Ag₂F₃₀Hg₄Ni₃ [R3̄] by r²SCAN+rVV10 => mass density 5.94 g cm⁻³, ΔE vs. competing phases 10 meV/atom, E_coh per atom 2.74 eV per atom
H₆S₄Zr₅ [I4/mmm] by r2SCAN => mass density 5.35 g cm⁻³, ΔE vs. competing phases 121 meV/atom, E_coh per atom 4.67 eV per atom, DOS at the Fermi level 0.46 per eV per atom
AlTeY [P3̄m1] by r2SCAN => mass density 4.43 g cm⁻³, ΔE vs. competing phases 286 meV/atom, E_coh per atom 4.19 eV per atom, DOS at the Fermi level 0.28 per eV per atom
In₂RbTe₄ [P1̄] by r²SCAN+rVV10 => mass density 4.93 g cm⁻³, ΔE vs. competing phases 82 meV/atom, E_coh per atom 2.89 eV per atom
Be₄Ga₂Ge₂Si₃Th₅ [P6̄m2] by r2SCAN => mass density 8.07 g cm⁻³, ΔE vs. competing phases 35 meV/atom, E_coh per atom 5.15 eV per atom, DOS at the Fermi level 0.20 per eV per atom
CaGaNi₂ [Pmma] by r2SCAN => mass density 5.71 g cm⁻³, ΔE vs. competing phases 31 meV/atom, E_coh per atom 3.91 eV per atom, DOS at the Fermi level 0.66 per eV per atom
BiCaI₃Rb₄ [P4/nmm] by r²SCAN+rVV10 => mass density 3.78 g cm⁻³, ΔE vs. competing phases 21 meV/atom, E_coh per atom 2.80 eV per atom
YNi4P4 [P4/mmm] by r2SCAN => mass density 5.62 g cm⁻³, ΔE vs. competing phases 70 meV/atom, E_coh per atom 4.77 eV per atom, DOS at the Fermi level 0.56 per eV per atom
CoAl3O6 [Cm] by r2SCAN => mass density 4.20 g cm⁻³, ΔE vs. competing phases 56 meV/atom, E_coh per atom 6.01 eV per atom
RhZnSb [F-43m] by r²SCAN+rVV10 => mass density 8.69 g cm⁻³, ΔE vs. competing phases 122 meV/atom, E_coh per atom 3.78 eV per atom, DOS at the Fermi level 0.48 per eV per atom
CaCoGe [P4/nmm] by r2SCAN => mass density 4.98 g cm⁻³, E_coh per atom 3.99 eV per atom, DOS at the Fermi level 0.456 per eV per atom
CoNi2Pt [P4/mmm] by r2SCAN => mass density 12.84 g cm⁻³, ΔE vs. competing phases 14 meV/atom, E_coh per atom 5.02 eV per atom, DOS at the Fermi level 0.90 per eV per atom
Ca₃Se₂Te [Pmmn] by r²SCAN+rVV10 => mass density 4.04 g cm⁻³, ΔE vs. competing phases 21 meV/atom, E_coh per atom 4.60 eV per atom
cubic perovskite NbO₃Sr by r2SCAN => mass density 5.76 g cm⁻³, ΔE vs. competing phases 4 meV/atom, E_coh per atom 6.44 eV per atom, DOS at the Fermi level 0.24 per eV per atom
ordered W₀.₅Mo₀.₅SeS [P6̄m2] by r²SCAN+rVV10 => mass density 7.17 g cm⁻³, ΔE vs. competing phases 15 meV/atom, E_coh per atom 5.15 eV per atom
PbSrTe₂ [P3̄m1] by r²SCAN+rVV10 => mass density 6.40 g cm⁻³, ΔE vs. competing phases 12 meV/atom, E_coh per atom 3.77 eV per atom